Calculated properties

Crystal & Case & Theory & Remark & Result \\
\hline
the reaction Cu(iPr-amd)* + O* → Cu(CH3CH(CH3)NC(CH3)NC(CH3)CH3)* + OH* on Cu(111) & iPr-amd: N,N'-diisopropylacetamidinate & RPBE//rev-vdW-DF2 & - & activation energy E$_{a}$ (reference: reactants adsorbed separately) 0.41 eV \\
amorphous SiO$_{2}$ with 4.1 OH/nm² & reaction O-[C4H12NSi]* + Mo(NtBu)2(NMe2)2 → O-Mo(NtBu)2(NMe2)* + [C4H12NSi]NMe2 (Mo(NtBu)2(NMe2)2 = bis(tert-butylimido)bis(dimethylamido)molybdenum) at a full inhibitor layer of bis(dimethylamino)dimethylsilane (bound by SiMe2(NMe2)2 + H* → SiC4H12N* + C2H7N; 2.1 per nm²), less one molecule per cell,, 1.45 nm² supercell, gas pressure 10 Pa & transition-state theory on rev-vdW-DF2//r²SCAN+rVV10 & not checked against measurements; one patch of a glass that a learned potential made; the reference layer relaxed to a lower form; the slab has a lower form; with estimated vibrations & log10 of the net rate per site in s⁻¹ at 150 °C, ignoring competing reactions -19.9; log10 of the net rate per site in s⁻¹ at 250 °C, ignoring competing reactions -17.6; log10 of the net rate per site in s⁻¹ at 350 °C, ignoring competing reactions -16.1 \\
amorphous In-Zn oxide (In:Zn = 1:1) & O atom (bonded to 2 In and 1 Zn; 2.79 Å from the defect) at an O vacancy holding one H (charge +1; as H on metal; the missing O was bonded to 4 In; nearest metals In at 2.1 Å, In at 2.1 Å, In at 2.4 Å, In at 2.5 Å and In at 3.6 Å) & DFT (r2SCAN) & such values missed their lab check; a learned potential made the glass & ¹⁷O quadrupolar coupling constant C_Q 4.98 MHz; EFG tensor asymmetry 0.27 \\
amorphous Si$_{3}$N$_{4}$ with surface densities of 4.3 NH$_{2}$ and 4.3 NH per nm² & Mo(CO)6 adsorbed on a full inhibitor layer of butyltrihydroxysilane (bound by Si(nBu)(OH)3 + NH2* → SiC4H11O3* + NH3; 3.4 per nm²), less one molecule per cell,, simulation cell cross-section 1.16 nm² & transition-state theory on rev-vdW-DF2//r²SCAN+rVV10 & not checked against measurements; one patch of a glass that a learned potential made; the reference layer relaxed to a lower form; the slab has a lower form; with estimated vibrations & Arrhenius activation energy of molecular desorption at 250 °C 0.63 eV; log10 k$_{des}$ (k$_{des}$ in s⁻¹) for desorption of the intact molecule at 150 °C 8.9; log10 k$_{des}$ (k$_{des}$ in s⁻¹) for desorption of the intact molecule at 250 °C 10.4; log10 k$_{des}$ (k$_{des}$ in s⁻¹) for desorption of the intact molecule at 350 °C 11.3 \\
gaseous MoCl4I & name: tetrachloroiodomolybdenum & ωB97X-D3(BJ) & - & maximum Hirshfeld spin population on a single Cl atom 0.08; integrated spin density on the I atom (Hirshfeld partitioning) 0.03 \\
pair of neutral K and Xe atoms in vacuum & lowest state identified, spin-unrestricted SCF & scalar-relativistic r²SCAN & - & expectation value of S² at a separation of 1.2 Å 3.76; expectation value of S² at a separation of 1.3 Å 0.77; expectation value of S² at a separation of 1.4 Å 0.83; expectation value of S² at a separation of 1.5 Å 0.75; expectation value of S² at a separation of 1.6 Å 0.75; expectation value of S² at a separation of 1.8 Å 0.75 \\
In$_{2}$O$_{3}$ in the amorphous phase & mean spectrum of 32 random O atoms, defect-free, 1 eV broadening, energy axis calibrated against the measured ZnO peak & r²SCAN with a full core hole & such values missed their lab check; a learned potential made the glass & rising-edge energy at 0.25 Mb in the O K-edge absorption spectrum 531.48 eV; O K-edge absorption centroid position in the 528–548 eV window 538.22 eV; 1st peak energy in O K-XANES (of 2 peaks) 533.4 eV; O K-edge XAS peak position (peak 2 of 2) 537.9 eV \\
rutile-phase TiO$_{2}$ & epitaxial (101) film, +1% in-plane biaxial strain, P1 symmetry & HSE06 on r²SCAN+rVV10 geometries & not checked against measurements; its symmetry isn't settled & theoretical VBM–CBM gap 3.41 eV \\